DFT results

compound  case  functional  remark  energy of the vertical +1 → 0 charge transition level measured from the valence band edge of amorphous InGaZnO4 [eV]  E_rel (q: +1 → 0, after the vertical transition) [eV]  mass-weighted structural difference between the equilibrium geometries in charge states +1 and 0 [amu^½ Å]
oxygen vacancy (V_O) close to the interface between amorphous SiO2 and amorphous InGaZnO4  5.6 Å into the amorphous SiO2 from interface 2, at a site bonded to 2 Si  HSE06  one site in one model; a metastable level; this method missed its lab check; includes rebonding  2.78  2.14  3.3